Calculations on Hf substituting for Ta in TaWN2 (space group Cmc21) (1 in 8) with DFT (PBEsol) yield a mean density of states in a window of roughly ±0.4 eV centred on EF of 0.379 states/eV per atom.

With LAK, we obtain for monoclinic Hf1 Si2 (space group C2/c, #15) a mean density of states in a window of roughly ±0.4 eV centred on EF of 0.237 states/eV per atom.

With optPBE-vdW, we obtain for Sc incorporated on the Ni sublattice (Sc(Ni)) in L12 PtNi3 (sublattice concentration 1/24) a mean density of states in a window of roughly ±0.4 eV centred on EF of 1.514 states/eV per atom, a spin polarisation near the Fermi level of -42.01 % and a largest on-site spin moment of 0.655 Bohr magnetons.

Calculations on orthorhombic Fr2 Se3 (space group Cmc2_1, #36) with hybrid DFT (HSE06) yield an atomic volume of 42.3 Å³ per atom.

Calculations on hexagonal Al5 Mn1 (space group P6_322, #182) with DFT-LDA yield a mean density of states in a window of roughly ±0.4 eV centred on EF of 0.428 states/eV per atom.

With DFT (r2SCAN), we obtain for P incorporated on the S sublattice (P(S)) (4-fold site) in rhombohedral Pd3 S8 (space group R-3, #148) (sublattice concentration 1/24) a cell length a of 8.371 Å, a unit cell dimension c of 9.920 Å, an average distance from the dopant site to its nearest neighbor of 2.067 Å and a change in cell volume per atom of -0.367 %.

Calculations on a (010)-oriented surface of α-Rb2Te (space group Pnma, #62) (5.5 Å thick film) with r2SCAN+D3(BJ)-ATM yield a surface energy per unit area of 0.24 J/m2.

Calculations on the (100) surface of Na2CN2 (space group C2/m) (7.1 Å film) with DFT-LDA yield a calculated direct band gap of 2.312 eV.